Simulation summary

Formula & Symmetry & Method & Resistivity at 300 K of a square wire 8 nm wide in r2SCAN [μΩ cm] \\
\hline
VNbB$_{4}$ & P6/mmm & r2SCAN & 18.5 \\